First-principles data

* tetragonal SrTiO₃ (I4/mcm), Ag substitutional on Ti (AgTi), charge 0, spin 1/2, about C1 symmetry, nucleus: Sr with 12 O at 2.57 to 2.95 Å, 3.39 Å from the atom with the most spin, mean of 2 alike: HSE06 (remark: this charge is never the stable one; some of the distortion may be the host's own; the isotropic part lacks core polarization) isotropic ⁸⁷Sr hyperfine coupling constant 0.79 MHz, ⁸⁷Sr anisotropic hyperfine coupling b (A∥ = a + 2b) -0.02 MHz
* reaction CoCp2(g) + 2 Si2Cl6(g) + H2(g) → CoSi(s) + 3 SiCl4(g) + 2 CpH(g): optB88-vdW//rev-vdW-DF2 (remark: this method missed its lab check, putting depositions too far uphill) electronic energy change of the reaction, ΔE -1.50 eV, reaction free energy ΔG(T = 200 °C, pi = 1 bar for each gas) -1.99 eV, reaction free energy ΔG(T = 300 °C, pi = 1 bar for each gas) -2.10 eV, reaction free energy ΔG(T = 400 °C, pi = 1 bar for each gas) -2.21 eV
* V_In close to the interface of HfO₂ and In-terminated InAs(001), 3.5 Å into the InAs from interface 2, the lower cation-terminated (001) face of InAs against HfO2, at a site bonded to 4 As: HSE06 (remark: one site in one model; this method missed its lab check) isotropic hyperfine coupling constant A_iso of the 75As nucleus with the most spin density, charge state 0 26.1 MHz
* amorphous Si₄₀O₇₀ (SiOₓ, x = 1.75), one NH3 molecule, most favorable site in one cell, center to nearest glass atom 2.29 Å before insertion, shortest contact after insertion 1.94 Å for H–O: r²SCAN+rVV10 (remark: not checked against measurements; the glass is a bond-switching model) solution energy (relative to the free gas, negative if bound) -0.65 eV, zero-point vibrational energy (ZPVE) correction to the solution energy 0.17 eV
* tetragonal rutile SnO₂, Sn monovacancy (VSn), total magnetization (μB): 1 for q = -1, 2 for q = -2, metastable minimum for q = -1: HISS + one-dimensional multiphonon theory with HSE06 coupling (remark: may be a broken-symmetry spin state; one charge is never the lowest (negative U); from an extrapolated curve; other routes probably dominate; such values missed their lab check badly, and real capture can be far faster) hole capture cross section by direct multiphonon emission at room temperature for the defect in charge state -2 3.6e-17 cm²
* gas-phase protolysis Pt(MeCp)(CH3)2F + HF → Pt(MeCp)(CH3)F2 + CH4: ωB97X-D3(BJ) ΔrS(298 K, 1 bar) -1.1 J/(mol K), vibrational zero-point term in ΔrH 1.3 kJ mol⁻¹
* Mg/Mo co-doped rocksalt GaN with 6.25% Mg and 2.08% Mo on the cation sites, fully relaxed, single Ga₄₄Mg₃MoN₄₈ SQS: HSE06 on r²SCAN+rVV10 geometries (remark: the same calculation in r2SCAN+rVV10 missed its lab check) energy relative to the wurtzite-type (B4) structure 824.7 meV per formula unit
* amorphous In-Zn oxide (In:Zn = 1:5), O atom (of a hydroxyl; neighbours Zn at 2.03 Å (which has 4 O), Zn at 2.04 Å (4 O), In at 2.42 Å (6 O); H at 1.001 Å; 1.0 Å from the defect) at interstitial H (charge -1; as a hydroxyl; nearest metals Zn at 2.4 Å, Zn at 2.4 Å, In at 2.6 Å, Zn at 2.7 Å and In at 2.9 Å): r2SCAN (remark: such values missed their lab check; a learned potential made the glass; it may ionize in a larger cell; metals trap two of the electrons, and in HSE06 such forms are almost never as stable as charge +1) ¹⁷O quadrupolar coupling constant C_Q -3.54 MHz, quadrupole asymmetry parameter η 0.42
* alpha-Al₂O₃ (R3̄c), C–Si defect pair (CO–SiAl), charge +2, spin 1/2, about C1 symmetry, nucleus: O with 4 Al at 1.83 to 1.99 Å, 2.51 Å from the atom with the most spin: r²SCAN on HSE06 geometries (remark: in a test radical the isotropic part was over 25% off the all-electron value) isotropic ¹⁷O HFCC -21.2 MHz, anisotropic part b of the ¹⁷O hyperfine interaction (A∥ = a_iso + 2b) -9.85 MHz
* GaF₃ (011̄2) facet at its site of sixfold coordination, reaction Ga* + 3 F* + HCOOH(g) → Ga vacancy + GaF2(HCOO)(g) + HF(g) at a top Ga atom (originally bonded to 6 F), 2.01 nm² surface cell: r²SCAN+rVV10 (remark: this method missed its lab check on which materials etch) net reaction energy per atom removed 4.20 eV
* CoFe (Pm3̄m), under [111] uniaxial tensile stress: PBEsol E_strain at tensile strain ε = 1% 1.2 meV atom⁻¹, E_strain at tensile strain ε = 2.5% 7.2 meV atom⁻¹, E_strain at tensile strain ε = 5% 26.2 meV atom⁻¹, E_strain at tensile strain ε = 7.5% 54.4 meV atom⁻¹, E_strain at tensile strain ε = 10% 89.2 meV atom⁻¹, E_strain at tensile strain ε = 12.5% 128.7 meV atom⁻¹
* amorphous InZnO_x (In/Zn = 1/3), O atom (neighbours Zn at 1.90 Å (which has 3 O), Zn at 2.01 Å (4 O), Zn at 2.02 Å (4 O), Zn at 2.04 Å (4 O); 2.41 Å from the defect) at an O vacancy (charge +2; the missing O was bonded to 4 Zn; nearest metals Zn at 1.9 Å, Zn at 2.1 Å, Zn at 2.4 Å, Zn at 2.9 Å and Zn at 2.9 Å), broadened by 1 eV, energy scale aligned to the experimental peak of ZnO: r²SCAN with half a core hole (remark: such values missed their lab check; a learned potential made the glass) O K-edge absorption threshold (taken at a cross-section of 0.25 Mb) 531.80 eV, O K-edge XAS centroid (528–548 eV) 538.85 eV, O K-edge XANES peak energy (peak 1 of 4) 535.4 eV, energy of the 2nd of 4 peaks in the O K-edge XANES 539.4 eV, oxygen K-edge NEXAFS peak position (3rd peak out of 4) 542.2 eV, X-ray absorption peak energy Ep (O K edge, 4th of 4 peaks) 546.5 eV
* amorphous InGaO_x (In/Ga = 1/2), 13 O atoms (those within 4 Å of the defect) at an O vacancy (charge +2; the missing O was bonded to 1 In and 2 Ga; nearest metals In at 2.4 Å, Ga at 2.5 Å, Ga at 2.6 Å, Ga at 2.8 Å and Ga at 3.2 Å): r2SCAN (remark: not checked against measurements; a learned potential made the glass; includes a lasting rearrangement of the glass; without the cell's charged background, about 0.2 eV higher per unit of positive charge) mean initial-state O 1s core-level shift (CLS) in binding energy vs. the same atoms without the defect 0.09 eV
* H-covered Si(001)-2×1 with unrebonded SB steps, reaction BH3(g) + H* → BH2* + H2(g) (exchange with a surface group; the two bonds swap partners) at a surface Si atom at a step's edge, 4.73 nm² surface cell: r²SCAN+rVV10 (remark: not checked against measurements; a higher saddle may lie on the way; the saddle covers only a later part of the step; the saddle covers only part of the step) reverse activation barrier measured from the adsorbed final state 0.15 eV
* Al(C₂H₅)₃(a) → Al(C₂H₅)₂(a) + C₂H₅(a), RuAl(110), Al/Ru termination: rev-vdW-DF2 aluminum-carbon distance in the activated complex (bond being broken) 3.20 Å, TS imaginary mode frequency with a frozen slab (absolute value) 213 cm^-1, net QTAIM charge on the adsorbate in the transition state 0.22 e, zero-point energy correction to the forward activation energy 0.00 eV
* reaction Co(tmeda)Cl2* → Co(CH3N(CH3)CH2CHN(CH3)CH3)Cl2* + H* on Si-terminated CoSi2(111), tmeda: tetramethylethylenediamine: optB88-vdW//rev-vdW-DF2 (remark: the same calculation in rev-vdW-DF2 missed its lab check; the barrier may be far too high, as the path may not begin at the reactant's lowest pose; only an estimate, as no saddle converged) ETS − EIS, with the adsorbed reactant as initial state 0.93 eV, transition-state energy relative to the gas-phase reactant -1.43 eV
* HCOOH coadsorbed with acac on Ru(101̄5) (acac preadsorbed at 1.8 nm⁻²), 1.69 nm² cell, acac: acetylacetonate: rev-vdW-DF2 (remark: this method missed its lab check on clean surfaces) energy of adsorption (negative = exothermic) -1.56 eV
* molybdenum (110) with 0.5 monolayer of adsorbed oxygen in threefold hollow sites, forming a (2×1) superstructure, one impact of a neutral 50 eV Ar atom, perpendicular impact 0.1 Å from the topmost atom (O), trajectory 0.10 Å from O at +1.1 Å relative to the top and 1.65 Å from Mo at the top, substrate T = 0 K, depth referenced to the highest host atom, negative values above it: r²SCAN molecular dynamics (remark: one trajectory, not a mean) projectile's kinetic energy 36.9 fs into the simulation 0.34 eV, projectile's kinetic energy 70.3 fs into the simulation 1.33 eV, projectile's kinetic energy 93.5 fs into the simulation 1.61 eV, projectile's kinetic energy 115.3 fs into the simulation 1.69 eV, projectile's kinetic energy 138.9 fs into the simulation 1.68 eV
* first transition state in the aqueous cleavage of the Si-N bond of Si(NHSiH3)2(NH2)-NH2 (a cluster model of silicon nitride) by two HF, 3 further explicit waters, etchant at 1 mol/L, its parts already together, associative path; at this point: Si-F forms and H transfer: ωB97M-V/SMD//B3LYP-D4 WBI(Si–N_leaving) 0.54, charge of the central Si in Knizia's intrinsic atomic orbital scheme 1.76 e, IAO-derived partial atomic charge on the N being displaced -0.78 e, Wiberg index for the partially formed Si-F bond 0.09
* fluorinated wurtzite-phase ZnO(101̄0) carrying 11.9 F/nm², C atom (bonded to 3 H and C) of intact adsorbed acetic acid, adsorbate coverage of 0.75 per nm²: r²SCAN on r²SCAN+rVV10 geometries (remark: the surface is metastable, as it has a lower form) ground-state QTAIM charge of C 0.04 e, Q_Bader of C (final state, incl. core-hole charge) -1.11 e, ΔN_Bader of the adsorbate (core-hole state minus ground state, overestimates charge transfer) 0.13
* stibnite Sb2S3 (Pnma), F on S's site, on the 4c site with 3 Sb neighbours at a mean 2.75 Å: r²SCAN+rVV10 with HSE06 band edges (remark: a further charge may be stable; this method missed its lab check) maximum stable charge state, q_max 1 e, lowest thermodynamically stable charge state -1 e
* Ta4N5 (I4/m, No. 87), Au-on-N substitution, most stable of the symmetry-inequivalent sites: PBEsol on r²SCAN geometries (remark: not checked against measurements) solution energy of Au relative to bulk Au and N₂ 5.10 eV
* single H trapped at an O vacancy in amorphous In–Si–O with an In:Si cation ratio of 5:1, average of 5 sites, each surrounded by 2 In + 1 Si: HSE06 (remark: a learned potential made the glass; not checked against measurements; leaves out levels buried in the valence band; some of its traps are shallow in r2SCAN, and may ionise in a larger cell) occupied defect-state KS energy minus CBM energy, charge -1 -0.55 eV
* bond scission of adsorbed SiCl₂CH₃ that gives CH₃* and SiCl₂* on the Si-terminated (110) surface of Mo₅Si₃: r²SCAN+rVV10//rev-vdW-DF2 (remark: the same calculation in rev-vdW-DF2 missed its lab check) ETS − EIS, with the adsorbed reactant as initial state 1.19 eV
* HF-covered Ge(111):H (one H atop each top-layer Ge atom, 1.6 adsorbed HF per nm²), 1.25 nm² surface cell: HSE06//r²SCAN+rVV10 (remark: a rebuilt layer, which a real surface needn't reach; r2SCAN+rVV10 missed its lab check on level shifts) modification-induced vacuum level shift, measured against the potential deep inside the slab 0.60 eV
* lone Cr adatom at a square-microfaceted A step on Cu(111): transition-state theory on r²SCAN+rVV10 (remark: this method missed its lab check on barriers) per-path rate constant for hopping along the foot of the step at 25 °C 1.5e+09 s⁻¹, per-path rate constant for hopping along the foot of the step at 100 °C 7.1e+09 s⁻¹, per-path rate constant for hopping along the foot of the step at 250 °C 4e+10 s⁻¹, per-path rate constant for hopping along the foot of the step at 400 °C 1e+11 s⁻¹
* IrAl (Pm-3m), Sn on Ir's site: r2SCAN QTAIM atomic charge q(Sn) -0.29 e, atomic magnetic moment of tin 0 μ_B, relaxation volume 10.6 Å^3, shortest Sn-Al interatomic distance 2.71 Å, shortest Sn-Ir interatomic distance 2.97 Å
* a-InGaZnO (In:Ga:Zn = 2:3:1), O atom (neighbours Ga at 1.80 Å (which has 5 O), In at 2.03 Å (6 O), In at 2.11 Å (6 O); 3.92 Å from the defect) at an O vacancy (charge 0; the missing O was bonded to 1 In, 1 Ga and 2 Zn; nearest metals Ga at 1.3 Å, Zn at 1.8 Å, Zn at 1.9 Å, In at 2.4 Å and In at 3.3 Å): HSE06 on r²SCAN geometries (remark: such values missed their lab check; a learned potential made the glass; the sign means little, as η is near 1) ¹⁷O quadrupolar coupling constant C_Q 4.04 MHz, quadrupole asymmetry parameter η 0.78
* a-InGaZnO (In:Ga:Zn = 1:2:1), In atom (bonded to 5 O at 2.05 to 2.46 Å), non-defective cell, melt-quench realization 5: r²SCAN with semicore states (remark: such values missed their lab check, which had only other elements; a learned potential made the glass) indium-115 quadrupolar coupling C_Q 346 MHz
* Ge-substituted GaSb (F-43m, 1.56% Ge occupancy on the Sb site, 2.7×10²⁰ cm⁻³), periodically arranged neutral impurities, cell dimensions from r2SCAN+rVV10 for the undoped crystal, no spin-orbit interaction: LAK on r²SCAN geometries (remark: the same calculation in HSE06 missed its lab check) increase in the optical gap ΔEg,opt 0.296 eV, optical m* for p-type carriers 0.312 m₀, unscreened plasma frequency 1.10 eV
* Sb interstitial in a-SiBCN with 8% H, charge state q = 0, lowest-energy site per supercell, averaged over supercells: r²SCAN+rVV10 on r²SCAN geometries (remark: not checked against measurements; the glass is a bond-switching model; the guest binds to a flaw of the glass in some cells; the glass settled further in some cells; an electronic state is unsure) formation energy in the Sb-rich limit (bulk Sb reference) 0.97 eV, insertion energy relative to an isolated Sb atom -1.82 eV
* monoclinic Ga₂O₃, Fe–Zr defect pair (FeGa–ZrGa), charge +1, spin 5/2, on the Ga site with 6 O at a mean 2.00 Å and the Ga site with 6 O at a mean 2.00 Å, about C1 symmetry, nucleus: O with 1 Ga at 1.85 Å, 1 Fe at 2.01 Å and 1 Zr at 2.01 Å, 2.01 Å from the atom with the most spin: r²SCAN on HSE06 geometries (remark: in a test radical the isotropic part was over 25% off the all-electron value) isotropic ¹⁷O HFCC -13.8 MHz, anisotropic part b of the ¹⁷O hyperfine interaction (A∥ = a_iso + 2b) -2.14 MHz